Simulation summary

Crystal  Symmetry  Case  Theory  Result
Mo₂O₈PrTl  P4/nnc  (112)-oriented surface, terminated by O over O  r²SCAN  outer atoms move out from slab middle (O) -0.65 Å
InSbS4  Imma  (101) surface, ending in half a plane of Sb over 3 S  r²SCAN  tensile surface stress averaged over directions 0.3 N/m